Simulation summary

With rev-vdW-DF2, we obtain for an ordered monolayer of the phosphonic acid C18H39O3P (R-PO(OH)2 → RPO3* + H2, R = octadecyl) on unmodified tungsten (110) (3.54 molecules per nm², 1 per cell) (remark: this kind of calculation missed its lab check; such tilts were far too large) an inclination of the molecular tails to the surface normal of 52 deg.
With ωB97M-V/SMD//B3LYP-D4, we obtain for the oxidation of the Ge–Ge bond in the germanium cluster model GeHF2–GeH3 by HO2⁻ in aqueous solution (3 further explicit waters, etchant at 1 mol/L, multistep oxidation) (remark: this method missed its lab check; probably too high, as this functional overestimates saddles with a long O-O bond) a Gibbs free energy change from the separate reactants to transition state 2 (Ge–O bond formation, Ge–Ge and O–O bond rupture, H transfer) at 25 °C of 60.4 kJ/mol.
With RPBE on PBEsol geometries, we obtain for Rh interstitial at the 60° 1/2⟨110⟩ dislocation in Rh (#225) (Burgers vector 1/2⟨110⟩, line along ⟨110⟩, glide plane (111), one defect per 8.0 Å of line) (remark: the same calculation in r2SCAN missed its lab check in other metals; may not be converged with the cell's size) a segregation energy to the dislocation, sign chosen so that positive means attraction of 3.86 eV.
Calculations on W in place of one Sc atom 2.6 Å below the Sc-terminated ScSi(010) surface (axes c < a < b) with BEEF-vdW on rescaled rev-vdW-DF2 geometries (remark: the same calculation in rev-vdW-DF2 missed its lab check on pure metals; run without spin, though it may be magnetic) yield a formation energy of substitutional W on the Sc site (referenced to the elemental solids) of 2.08 eV.
Calculations on substitutional Sb on Si sites at the (110) twin boundary of MnP-type NiSi (one solute atom per 0.68 nm²) with GGA-PBEsol (remark: not checked against measurements; the fracture surfaces are metastable) yield a Δ(2γ_int) per solute atom in the Rice-Wang model, solute in the as-cleaved position (negative = embrittling) of -1.00 eV.
With RPBE//rev-vdW-DF2, we obtain for *CNH2 → *CNH + *H on NbSi2(10-12) (Si-terminated) (remark: the surface itself rearranges) an activation energy from the adsorbed reactant of 1.02 eV.
With r²SCAN+rVV10, we obtain for the removal of one surface atom as HfCl4(g) on aminated monoclinic HfO2(001) (3.8 bridging NH2/nm², 3.8 bridging OH/nm²) after adsorption of 7.6 HCl/nm² (1.05 nm² cell) (remark: not checked against measurements; a rebuilt layer, which a real surface needn't reach; an upper bound; the starting surface has a lower form) an E_rem, lowest value among the sites found, any ligands sourced from the surface of 3.84 eV.
With HSE06 ΔSCF on r²SCAN geometries, we obtain for a Ga atom (neighbours O at 1.78, 1.81, 1.87 and 1.92 Å; nearest metal Zn at 2.84 Å) in amorphous mixed oxide of indium, gallium and zinc in the atomic proportions 1:3:6 (defect-free, quenched sample 2) (remark: not checked against measurements; a learned potential made the glass) a gallium 2p core-level binding energy minus its mean value in the film without defects of 0.36 eV.
With ωB97X-D3(BJ), we obtain for gaseous MoCl3⁺ (triplet, cation of: molybdenum trichloride) a Hirshfeld partial charge on molybdenum of 0.84 e, a minimum Hirshfeld atomic charge q(Cl) of 0.02 e, a most positive Hirshfeld charge on a single Cl atom of 0.07 e, a Hirshfeld spin density on Mo of 1.80, a lowest integrated spin density on a single Cl atom (Hirshfeld partitioning) of 0.03 and a highest Hirshfeld atomic spin density on any Cl atom of 0.16.
Calculations on Ag_Al in RhAl(110) (Al/Rh-terminated, site depth 4.3 Å) with BEEF-vdW on rescaled rev-vdW-DF2 geometries (remark: the same calculation in rev-vdW-DF2 missed its lab check on pure metals) yield a formation energy of substitutional Ag on the Al site (referenced to the elemental solids) of 2.76 eV.
With PBEsol on r²SCAN+rVV10 geometries, we obtain for a free-standing (111) film of 5 cation layers cut from polar orthorhombic (Pca21) Hf0.5Zr0.5O2 (polar axis c, Hf and Zr in alternate planes, with 1 × (3 O replaced by 2 N) on each face per 45 Å² cell) (remark: not checked against measurements) a polymorph energy of the bulk from which the slab was cut, measured from the monoclinic (P21/c) bulk of 55.2 meV per cation and a ΔE_vac (P+ surface minus P− surface) of -1.17 eV.
With r²SCAN, we obtain for decohesion at a (111) layer of indium atoms substituting for silicon in Si (#227) (1.95 In per nm² or 1 per 4 primitive cells of the plane, neutral cell, cut between atomic planes 2.36 Å apart) a maximum local magnetic moment at a rigid opening of 1.4 Å of 0.09 μB, a maximum local magnetic moment at a rigid opening of 2.2 Å of 0.24 μB and a max. atomic magnetic moment (rigid cleavage, fully separated) of 0.25 μB.
Calculations on the CsCl-type RuSi(110) slab with one As-for-Si substitution 4.2 Å below its Ru/Si-terminated surface with BEEF-vdW on rescaled rev-vdW-DF2 geometries (remark: the same calculation in rev-vdW-DF2 missed its lab check on pure metals) yield a reaction energy of As-for-Si substitution by AsH3 gas, with 3/2 H2(g) and solid Si as by-products of 0.75 eV.
Calculations on MoF6 adsorbed on a full inhibitor layer of bis(dimethylamino)dimethylsilane (bound by SiMe2(NMe2)2 + H* → SiC4H12N* + C2H7N; 2.1 per nm²) on amorphous SiO2 with 4.1×10¹⁴ OH/cm² (1.45 nm² cell) with transition-state theory on optB88-vdW//r²SCAN+rVV10 (remark: not checked against measurements; one patch of a glass that a learned potential made; the slab has a lower form; with estimated vibrations) yield an activation energy for molecular desorption from the Arrhenius equation at 400 °C of 0.68 eV, a log10[k_des,mol (s⁻¹)] at 250 °C of 8.8, a log10[k_des,mol (s⁻¹)] at 400 °C of 10.3 and a log10[k_des,mol (s⁻¹)] at 550 °C of 11.2.
With ωB97M-V/SMD//B3LYP-D4 with no outer waters, we obtain for the aqueous equilibrium [Co(HO2)(H2O)5]²⁺ + HO2⁻ ⇌ [Co(H2O2)(O2)(H2O)4]⁺ + H2O (ligand, in any protonation state: peroxide) (remark: this method missed its lab check; the method's mean absolute error on like measurements is 8.1 log units; a ligand is largely a radical, so the oxidation state is only formal) a log10 of the association constant at 25 °C of 19.9 and a standard Gibbs free energy of reaction at 25 °C of -113.5 kJ/mol.
Calculations on CF2O/Ir(211) with optB88-vdW//rev-vdW-DF2 (remark: the same calculation in rev-vdW-DF2 missed its lab check) yield an adsorption energy, with more negative values meaning stronger binding of -1.11 eV and a formation energy w.r.t. H2O(g) + CH4(g) + HF(g) + H2(g) of 1.57 eV.
Calculations on the reaction Mo(C6H6)2 → C12H11Mo* + H* (by C-H scission, on the surface's metal atoms) at a full inhibitor layer of aniline (bound by aniline → C6H6N* + ½ H2; 4.5 per nm²) on TiN(100) (clean surface) (1.78 nm² cell, gas at 10 Pa) with transition-state theory on optB88-vdW//r²SCAN+rVV10 (remark: not checked against measurements; a spectator ligand has slipped on or left its metal; with estimated vibrations) yield an Arrhenius activation energy E_a with the adsorbed state as initial state, T = 250 °C of 4.13 eV and a log10 of the rate constant from the adsorbed state in s⁻¹ at 250 °C of -27.0.
With transition-state theory on HSE06-D3(BJ)//r²SCAN+rVV10, we obtain for methoxo(methyl)bis(methylcyclopentadienyl)hafnium adsorbed on amorphous TiO2 with 4.1×10¹⁴ OH/cm² (1.46 nm² cell, gas at 10 Pa) (remark: not checked against measurements; one patch of a glass that a learned potential made) a log10 θ_eq of the intact molecule at 250 °C, neglecting reactions of -2.0.
With r²SCAN, we obtain for the (30-31) symmetric tilt grain boundary about the [1-210] axis in hcp Re (remark: may depend on the cell's size) a shortest Re-Re contact of 2.45 Å.
With r²SCAN, we obtain for an In atom (bonded to 5 O; to 6 O without the defect; 3.61 Å from the defect) at interstitial H (charge -1; as a hydroxyl; nearest metals Ga at 2.3 Å, Ga at 2.8 Å, In at 3.3 Å, In at 3.3 Å and In at 3.6 Å) in melt-quenched amorphous InGaZnO4 (quench rate 270 K/ps) (remark: such values missed their lab check, which had only other elements; a learned potential made the glass; metals trap two of the electrons, and in HSE06 such forms are almost never as stable as charge +1) a nuclear quadrupole interaction constant C_Q(¹¹⁵In) of 228 MHz and a quadrupole asymmetry parameter η of 0.25.
Calculations on the reaction Mo(CH3C(CH2)(CH3)N)* → Mo* + CH3C(CH2)(CH3)N* on Mo/N-terminated β-Mo2N(001) with harmonic transition-state theory on rev-vdW-DF2 (remark: this method missed its lab check on barriers; the barrier may be too low, as DFT didn't follow the whole path) yield a log10 of the rate constant of the forward reaction in s⁻¹ at 200 °C of 2.3, a log10 of the rate constant of the forward reaction in s⁻¹ at 300 °C of 4.2, a log10 of the rate constant of the forward reaction in s⁻¹ at 400 °C of 5.5 and a log10 of the reverse rate constant in s⁻¹ at 300 °C, per site at unit coverages of 5.8.
Calculations on Zr(NEtMe)4 adsorbed on hydroxylated monoclinic ZrO2(-111), with 4.5 bridging OH per nm² (coverage 0.75 per nm², intact) with r²SCAN+rVV10 (remark: a bond of the surface opens) yield a surface deformation energy of 1.33 eV, an adsorbate strain energy (distortion/interaction analysis) of 3.37 eV, an interaction energy between the deformed adsorbate and the deformed surface of -6.94 eV and a nonlocal vdW term of the adsorption energy of -1.26 eV.
With r²SCAN, we obtain for polar orthorhombic HfO2 (space group 29) with cation-site Al at 12.5% and compensating O vacancies on 3.12% of the O sublattice ((111) film at 0% biaxial strain, one quasi-random Hf28Al4O62 cell, single domain, axis 1 the long one and 3 along the polarization as counted from fluorite) (remark: not checked against measurements; a more distorted form of the stress-free polar phase is lower) a piezoelectric coefficient e33 of -2.56 C/m2, a piezoelectric coefficient e31 of -2.41 C/m2, a piezoelectric coefficient e32 of -1.46 C/m2, a piezoelectric coefficient e15 of -0.07 C/m2 and a piezoelectric coefficient e24 of 0.45 C/m2.
With ωB97M-V//ωB97X-D3(BJ), we obtain for the insertion HfCl4(g) + SiCl2(g) → Hf(SiCl3)Cl3(g) (remark: this method missed its lab check on transition metals' reaction enthalpies; the bond is only partly broken in the product) a Δ_rH(298 K) of -31.3 kJ/mol, a Gibbs free energy of the products relative to the reactants at 100 °C and 1 bar of 28.2 kJ/mol, a Gibbs free energy of the products relative to the reactants at 200 °C and 1 bar of 45.2 kJ/mol, a Gibbs free energy of the products relative to the reactants at 300 °C and 1 bar of 62.0 kJ/mol and a Gibbs free energy of the products relative to the reactants at 400 °C and 1 bar of 78.8 kJ/mol.